Calculated properties

PBE+D3(BJ) predicts that hexagonal AlB$_{3}$N$_{4}$ in P$\bar{6}$m2, No. 187 has a lattice constant a of 2.704 Å, a lattice constant c of 13.07 Å, a density of 2.316 g/cm³, a mean distance to the nearest neighbour of 1.561 Å, a shortest distance from N to its first shell of neighbours of 1.561 Å and a longest distance from N to its first shell of neighbours of 1.561 Å.
PBE gives HfPdPb in Cmcm (at 10 GPa) (remark: doubtful: the average over energy may be far from the value at the Fermi level itself, and can even change the other way) a density of states within about 0.4 eV of the Fermi level of 0.581 states/eV per atom.
MACE-MPA-0+D3(BJ) (machine-learned potential) predicts that NaHTeO4 in P21/c has a volume of 13.8 Å³ per atom.
LDA predicts that trigonal MoHfCN in P3m1, No. 156 has a volume of 10.5 Å³ per atom.
PBEsol predicts that orthorhombic NbV$_{2}$TaSi$_{4}$ in Pmmm, No. 47 has a volume of 14.1 Å³ per atom.
HSE06 gives YbMg2Sb2 in P-3m1 (+1.5% biaxial strain in the (0001) plane) (remark: 4f levels left out) a calculated band gap of 0.99 eV.
PBEsol predicts that trigonal Ga$_{2}$InScO$_{6}$ in P$\bar{3}$m1, No. 164 has an elastic constant C33 of 276.4 GPa, an elastic constant C44 of 98.37 GPa, a Poisson's ratio (Hill average) of 0.315, a longitudinal speed of sound in a polycrystal of 7.157 km/s, a transverse speed of sound in a polycrystal of 3.718 km/s and an elastic Debye temperature of 552.4 K.
Experimentally, In2O3 (Ia-3) has a band gap of 2.62 eV (single crystal, indirect forbidden, optical absorption). HSE06@PBE predicts that In2O3 in Pbcn has a calculated band gap of 2.42 eV.
PET-MAD-S 1.6 (machine-learned potential) gives layered LiTiO2 in R-3m (-0.8% uniaxial strain along [1-100]) a volume of 8.9 Å³ per atom.
In experiments on Al (Fm-3m), the shear modulus is 27 GPa (fcc), the Young's modulus is 70 GPa (fcc), the C11 is 108 GPa (fcc, single crystal, 298 K) and the C12 is 61 GPa (single crystal, 300 K). PBEsol+D3 gives Al in Fm-3m a density of states within about 0.2 eV of the Fermi level of 0.379 states/eV per atom, a mean Fermi velocity of 14.86 10⁵ m/s, a shear modulus (Hill average) of 38.92 GPa, a Young's modulus (Hill average) of 101.7 GPa, an elastic constant C11 of 130.9 GPa and an elastic constant C12 of 65.54 GPa.
PBE gives RuCo2NiSi8 in C2/m an energy of formation of -0.40 eV per atom.
r2SCAN gives orthorhombic SnMoS$_{4}$ in Cmmm, No. 65 an energy of formation of -0.37 eV per atom.
PBE gives WS3 in P4/nmm (at 2 GPa) a calculated band gap of 0.00 eV.
WC predicts that B1 lead(II) telluride (under biaxial strain of -2% in the (001) plane) has an energy relative to the unstrained cell of 11.93 meV/atom and a mean in-plane stress, positive in tension of -3.038 GPa.
PBE gives Rh2Cu in I4/mcm (+1.5% biaxial strain in the (100) plane, other dimensions held) a net moment of 0.63 μB per atom.
GLLB-SC gives trigonal AlGaBN$_{3}$ in P3m1, No. 156 a mean electron mass of 0.35 electron masses.
EAM (force field) predicts that Fe4Co in Fmmm (-1% biaxial strain in the (001) plane) has a volume of 11.4 Å³ per atom.
PBEsol predicts that cubic ordered PbTe$_{0.75}$Se$_{0.25}$ in Pm$\bar{3}$m, No. 221 has an energy of formation of -0.39 eV per atom.
SevenNet-l3i5 (machine-learned potential) predicts that tetragonal Cs$_{4}$F$_{2}$ICl in P4/mbm, No. 127 has an energy of formation of -2.16 eV per atom.
PBE predicts that orthorhombic AuNi$_{2}$Ir in Pmmm, No. 47 (at p = 1.5 GPa) has a lattice constant a of 2.729 Å, a lattice constant b of 3.557 Å, a lattice constant c of 5.566 Å, a density of 15.56 g/cm³, a mean distance to the nearest neighbour of 2.574 Å and a shortest distance from Ir to its first shell of neighbours of 2.568 Å.
SevenNet-l3i5+D3(BJ) (machine-learned potential) predicts that hexagonal HgCsSb in P6$_{3}$/mmc, No. 194 has a volume of 38.5 Å³ per atom.
GFN1-xTB (tight binding) gives Ga3P2As in Cc (-2% biaxial strain in the (001) plane) a volume of 22.3 Å³ per atom.
PET-OMAD-S (machine-learned potential) predicts that monoclinic TaW$_{3}$ in P2/m, No. 10 has a bulk modulus of 264 GPa.
r2SCAN gives hexagonal close-packed thallium metal ((0001) in-plane biaxial strain of +1%, no out-of-plane cell relaxation) (remark: doubtful: the k-mesh, or the interpolation on it, may be too coarse) a lowest optical phonon at the zone centre (negative if imaginary) of 30.56 cm⁻¹.